Simulation summary

Calculations on Pca2₁ Hf0.5Zr0.5O2 with La on 6.25% and Ta on 6.25% of the cation sites (stress-free, one quasi-random Hf14Zr14La2Ta2O64 cell, uniform polarization reversal with the polar and spacer layers swapping roles) with r2SCAN+rVV10 (remark: not checked against measurements) yield an E_reversed − E_initial (dopants fixed in place) of -4.1 meV per formula unit and a Ps = ΔP/2 along the c axis of 52.0 μC/cm². Calculations on the gas-phase reaction V(vinyl)Cl3 → VCl3 + vinyl with PBE0-D3(BJ) yield a V-L bond length in the reactant (L = leaving ligand, bound through C) of 1.957 Å, a total Wiberg-Mayer bond index to the leaving ligand of 0.95, a relaxed stretching force constant of the bond being broken of 246 N/m, a Q_Bader(L), L = leaving ligand, reactant geometry of -0.26 e and an electronic bond dissociation energy without fragment relaxation of 243 kJ mol⁻¹. Calculations on the reaction chd* → cyclo[CH2CHCHCHCHCH]* + H* on Al-terminated γ-TiAl(110) (chd: 1,3-cyclohexadiene) with optB88-vdW//rev-vdW-DF2 (remark: the same calculation in rev-vdW-DF2 missed its lab check) yield an energy barrier for the surface reaction from the adsorbed initial state of 0.83 eV and a transition-state energy relative to the gas-phase reactant of 0.15 eV. Calculations on a vacancy of Ge in diamond-cubic Ge (space group Fd-3m) (in its lowest form at each charge) with DFT-HSE06 (remark: the spin is unsure) yield a lowest of the three principal elastic dipole components, charge -2, Fermi level pinned to the VBM (positive = lattice dilation) of -10.7 eV, an intermediate principal double-force moment of the defect (elastic dipole, positive = expansive), charge -2, Fermi level at the top of the valence band of -10.7 eV and a largest eigenvalue of the defect force-dipole tensor at charge -2, with the Fermi level at the valence band edge (positive when the defect expands the lattice) of -3.4 eV. With transition-state theory on r2SCAN+rVV10 (no better than guessing on published processes), we obtain for the initial uptake of tetrakis(dimethylamido)hafnium after the inhibitor pyrrole (100 Pa; a layer with a one-molecule gap in each cell wherever it stays) on clean W(110) vs. a-Si3N4, σ(NH2) = 4.3 nm⁻², σ(NH) = 4.3 nm⁻² (precursor at 10 Pa) (remark: this method missed its lab check on sticking probabilities; first steps on ideal surfaces, not a film's selectivity; one patch of a glass that a learned potential made; the slab has a lower form; this approach missed its lab check on selectivity; uptake on Si3N4 is rough; uptake on W(110) may be too low) an orders of magnitude by which uptake on W(110) is faster than on Si3N4 at 150 °C of 0.8, an orders of magnitude by which uptake on W(110) is faster than on Si3N4 at 250 °C of 1.6 and an orders of magnitude by which uptake on W(110) is faster than on Si3N4 at 350 °C of 1.3. Calculations on a Zn atom (with a share of the trapped electrons; neighbours O at 1.98, 1.98 and 2.29 Å; nearest metal Zn at 2.51 Å; 2.93 Å from the defect) at interstitial H (charge -1; as a hydroxyl; nearest metals Ga at 2.3 Å, Zn at 2.5 Å, Zn at 2.8 Å, Zn at 2.9 Å and Zn at 3.0 Å) in amorphous Ga-Zn oxide (Ga:Zn = 1:1) with HSE06 ΔSCF on r2SCAN geometries (remark: not checked against measurements; a learned potential made the glass; metals trap two of the electrons, and in HSE06 such forms are almost never as stable as charge +1; includes a lasting rearrangement of the glass; without the cell's charged background, about 0.2 eV higher per unit of positive charge) yield a Zn 2p XPS binding energy shift vs. the mean over Zn atoms in the defect-free film of 0.10 eV. With binary-encounter-Bethe (BEB) theory on Hartree-Fock orbitals with an ωB97M-V threshold, we obtain for gaseous GaClI (name: chloroiodogallium) (remark: not checked against measurements) a k_ion (Maxwellian electrons, kBT = 2 eV) of 4.8e-16 m³/s, a k_ion (Maxwellian electrons, kBT = 3 eV) of 3.5e-15 m³/s, a k_ion (Maxwellian electrons, kBT = 5 eV) of 2.1e-14 m³/s and a k_ion (Maxwellian electrons, kBT = 10 eV) of 9.4e-14 m³/s. Calculations on the reaction Ge-O + HF → Ge-F + H-O of one molecule with one Ge-O bond in a-GeO2 (at one 1.76 Å bond picked as typical, with the attacked Ge bonded to O at 1.75, O at 1.76, O at 1.77 and O at 1.77 Å, and the leaving O to 2 Ge at an angle of 126° to the bond) with rev-vdW-DF2 on r2SCAN+rVV10 geometries (remark: barely checked against measurements; a learned potential made the glass; probably about 0.2 eV too low, to judge by coupled cluster on molecules; the attacked bond doesn't fully break) yield a relative TS energy ΔETS (w.r.t. the gas-phase reactant and guest-free glass) of 0.49 eV and a transition-state energy above the molecule's lowest state beside the bond of 0.99 eV. Calculations on Cu(cyclo[CCH2CH2CHCHCH2CH2CH])(hfac) adsorbed on Al-terminated θ-CuAl2(001) (hfac: hexafluoroacetylacetonate) with rev-vdW-DF2 (remark: the surface itself rearranges) yield a d(Cu–O) in the adsorbate of 2.12 Å and a maximum C-F bond length within the adsorbate of 1.37 Å. With PBEsol on r2SCAN+rVV10 geometries, we obtain for a freestanding Hf0.5Zr0.5O2 membrane with (100) faces and 6 cation layers, derived from the polar oIII polymorph (Pca2_1) (polar axis c, Hf and Zr in alternate planes, 1×2 cell, bare, doped with 2 Gd for Hf and 1 O vacancy per 51 Å² cell, dopants in the second cation layer at the face with the lower vacuum level before doping) (remark: not checked against measurements; the doped film is only metastable) an energy to dissolve cubic bixbyite Gd2O3 in the host and precipitate monoclinic HfO2 of 0.465 eV per Gd and a vacuum-level offset relative to its undoped value (high-E_vac face minus low-E_vac face, labelled prior to doping) of 0.36 eV. With HSE06 + transition-state theory with r2SCAN prefactors, we obtain for H_i defect in amorphous In-Ga-Zn oxide, cation ratio In:Ga:Zn = 1:1:2 (162-atom sample no. 7) (remark: a learned potential made the glass; the activation energy is too high, to judge by measurements; corrected for the glass's own relaxation) a log10 D (cm²/s) at 100 °C, q = +1 of -18.4, a log10 D (cm²/s) at 200 °C, q = +1 of -14.7, a log10 D (cm²/s) at 300 °C, q = +1 of -12.3 and a log10 D (cm²/s) at 400 °C, q = +1 of -10.6. With ωB97M-V//r2SCAN+rVV10, we obtain for the reaction O-H* + GeH4 → O-GeH3* + H2 on non-crystalline HfO2 with 6.7 surface OH groups per square nanometer (1.19 nm² cell) (remark: r2SCAN+rVV10 missed its lab check on barriers; one patch of a glass that a learned potential made) an energy barrier with respect to the adsorbed state of 1.61 eV and a transition-state energy referenced to the reactants at infinite separation of 1.15 eV. Calculations on the gas-phase dissociation CF2ClCF2Cl → CF2ClCF2 + Cl (parent molecule: 1,2-dichlorotetrafluoroethane) with r2SCAN-D4//ωB97X-D3(BJ) (remark: not checked against measurements) yield a bond dissociation energy at 0 K of 3.43 eV. Calculations on AlH2Cp adsorbed on Al-terminated RuAl(100) with detailed balance with unit sticking on optB88-vdW//rev-vdW-DF2 (remark: the same calculation in rev-vdW-DF2 missed its lab check on binding energies) yield a log10 of the thermal desorption rate constant k_des in s⁻¹ at 200 °C of -7.6, a log10 of the thermal desorption rate constant k_des in s⁻¹ at 300 °C of -3.1 and a log10 of the thermal desorption rate constant k_des in s⁻¹ at 400 °C of 0.0. With DD-PBE0 on r2SCAN geometries, we obtain for an interstitial Sb atom in amorphous hydrogenated silicon carbonitride, a-SiCN:H, containing 39 at.% H (mean over cells' lowest sites) (remark: not checked against measurements; the glass is a bond-switching model) an E(3+/2+) - E_VBM of 0.36 eV, an E(2+/+) - E_VBM of 0.95 eV, an E(+/0) - E_VBM of 2.18 eV and an E(0/-) - E_VBM of 3.35 eV. With ωB97M-V//r2SCAN+rVV10, we obtain for SiMe3Cl adsorbed on bare hexagonal La2O3(0001) (coverage 0.83 per nm², intact) (remark: not checked against measurements; at best metastable, as a reacted form is lower in r2SCAN+rVV10) an adsorption energy E_ads (negative = exothermic) of -0.63 eV. With rev-vdW-DF2, we obtain for the formation of SiH* and iPr-amd* from SiHN(C(CH3)(NCH(CH3)2))(CH(CH3)2)* on the NiSi(111) surface terminated by Ni and Si atoms (iPr-amd: N,N'-diisopropylacetamidinate) (remark: the saddle has no imaginary mode on a rigid slab) a r(N···Si) of the scissile bond in the transition structure of 1.96 Å, a net atomic Bader charges summed over the adsorbate in the transition state of -0.36 e and a change in forward activation energy on including zero-point energy of -0.02 eV. Calculations on an interstitial H atom near the interface of Al2O3 with GaN(0001) (3.5 Å into the GaN from interface 2, the N face, (000-1), of GaN against Al2O3, bonded to 1 N at charge +1, bonded to 3 Ga at charge -1) with DFT-HSE06 (remark: one site in one model; one charge is only metastable; the H stays a proton, with its electrons on the stack's own atoms; its depth differs with its charge; this method missed its lab check) yield a +1/0 trap level above the GaN valence band edge of 4.18 eV, a CTL (+1/0) depth below the GaN CBM of -0.97 eV, a (+1/0) charge transition level above the VBM of amorphous Al2O3 of 5.65 eV and a (+1/0) charge transition level below the CBM of amorphous Al2O3 of -0.22 eV. Calculations on In on Si's site next to a vacancy of Si in diamond cubic Si (space group Fd-3m) (charge 0, spin 1/2, about C2h symmetry) with DFT-HSE06 (remark: sensitive to the k-mesh) yield a summed spin population Σρ(In) of -0.01 electrons and a summed spin population Σρ(Si) of 1.01 electrons. Calculations on the gas-phase electron–InH3(CO) collision process yielding the InH2(CO)⁺ fragment ion, a neutral H atom and 2 free electrons with ωB97M-V//ωB97X-D3(BJ) (remark: not checked against measurements) yield a thermochemical threshold at 0 K of 9.41 eV. With PBE0-D3(BJ)//ωB97X-D3(BJ), we obtain for the gas-phase ion-pair formation e⁻ + SiH4 → SiH3⁺ + H⁻ + e⁻ (remark: not checked against measurements) a thermochemical threshold at 0 K of 11.34 eV. With PBEsol on r2SCAN+rVV10 geometries, we obtain for an Sc_Al + V_N complex at the (10-10)-plane 180° domain wall in wurtzite AlN (the zigzag inversion boundary IDB*, charge +1, defect at (0.333, 0.667, 0) and (0.333, 0.667, 0.5) of the non-polar parent's cell, one defect per 93 Å² of wall, wall moving held flat) (remark: not checked against measurements; uncorrected for its images' field, which can attract the wall) an activation energy for the domain wall to step through the defect (easier direction) of 2.537 eV, a ΔE‡ of the domain-wall step through the defect, harder direction of 3.012 eV, an overall barrier to wall passage through the defect, lower-barrier direction of 3.100 eV and an Ea for domain-wall motion past the defect (overall, hard direction) of 3.348 eV. Calculations on HfO2 (polar orthorhombic, Pca2_1) co-doped with Gd on 6.25% and Sc on 6.25% of cation sites, with charge-compensating vacancies on 3.12% of the O sublattice (stress-free, one quasi-random Hf28Gd2Sc2O62 cell, uniform polarization reversal with oxygen crossing the cation planes, through Pbcm) with r2SCAN+rVV10 (remark: 4f levels left out) yield a VTS per cation of 32.93 Å3 and a calculated VBM–CBM gap (at the transition state) of 3.9 eV. Calculations on the gas-phase dissociation InMeBr2 → InMeBr + Br with CCSD(T)//ωB97X-D3(BJ) (remark: not checked against measurements) yield a bond dissociation energy at 0 K of 3.42 eV. With transition-state theory on optB88-vdW//r2SCAN+rVV10, we obtain for the reaction [C5HF6O2]* + MoCl5 → Cl* + [C5HF6O2]MoCl4* at a full inhibitor layer of hexafluoroacetylacetone (enol) (bound by Hhfac + OH* → C5HO2F6* + H2O; 2.7 per nm²) on non-crystalline Al2O3 with 7.2 surface OH groups per square nanometer (1.11 nm² cell, gas at 10 Pa) (remark: not checked against measurements; from a constrained structure, not a true saddle; one patch of a glass that a learned potential made; the final products' energy is unknown; the slab has a lower form; with estimated vibrations) a log10(r_net / s⁻¹) per site at 250 °C, competing reactions neglected of -31.3, a log10(r_net / s⁻¹) per site at 400 °C, competing reactions neglected of -24.9 and a log10(r_net / s⁻¹) per site at 550 °C, competing reactions neglected of -20.8. Calculations on Cu on Ti's site in amorphous TiSi (mean over sites) with DFT-r2SCAN (remark: not checked against measurements; a learned potential made the glass; other atoms move most in some hops; some hops differ from the host atom's; sites were chosen for an easy hop of the host's atom) yield a Q − Q_self for the vacancy hop, with Ti as the self-diffusing atom (barrier difference less binding) of -0.66 eV. Calculations on the gas-phase reaction BH2OC(CH3)(CHC(CH3)(O)) → BHOC(CH3)(CHC(CH3)(O)) + H with a collision-limit estimate on CCSD(T)//PBE0-D3(BJ) with Lindemann falloff (remark: not checked against measurements) yield a log10 of an upper bound on the rate constant in s⁻¹ at 300 °C, in 100 Pa of N2 of -5.6. Calculations on the reaction AlI* + H* → Al* + HI* on Al/Co-terminated CoAl(110) with harmonic transition-state theory on r2SCAN+rVV10//rev-vdW-DF2 (remark: the same calculation in rev-vdW-DF2 missed its lab check on barriers; no saddle, and the path may rise further; the slab's lower magnetic state isn't used) yield a common logarithm of the rate constant of the forward reaction in s⁻¹ per site, at 200 °C and unit coverages of -11.1, a common logarithm of the rate constant of the forward reaction in s⁻¹ per site, at 300 °C and unit coverages of -6.7 and a common logarithm of the rate constant of the forward reaction in s⁻¹ per site, at 400 °C and unit coverages of -3.6. With r2SCAN+rVV10, we obtain for Be-substituted ZnO in the rocksalt structure (Be cation-site fraction 4.17%) (stress-free, one quasi-random Zn46Be2O48 cell) a V per cation of 19.18 Å3. Calculations on the reaction O-H* + Ru(EtCp)2 → O-Ru(EtCp)* + EtCpH (Ru(EtCp)2 = bis(ethylcyclopentadienyl)ruthenium) on non-crystalline TiO2 with 4.1 surface OH groups per square nanometer (1.46 nm² cell, gas at 10 Pa) with transition-state theory on HSE06-D3(BJ)//r2SCAN+rVV10 (remark: not checked against measurements; one patch of a glass that a learned potential made) yield a kB T² d ln k_des/dT for the gaseous product at 250 °C of 1.35 eV and a log10 of the rate coefficient for desorption of the gaseous product in s⁻¹ at 250 °C of 5.3. With DD-PBE0 on r2SCAN geometries, we obtain for an extra Sb atom in amorphous Al2O3 (charge +3, Fermi level at mid-gap, mean over cells' lowest sites) (remark: not checked against measurements; a learned potential made the glass) a solution energy with a gas-phase Sb atom as reference of -0.05 eV. Calculations on the gas-phase reaction InFCl2 → InCl2 + F with CCSD(T)//PBE0-D3(BJ) (remark: not checked against measurements) yield a bond dissociation enthalpy (BDE) at 298 K of 435.6 kJ mol⁻¹.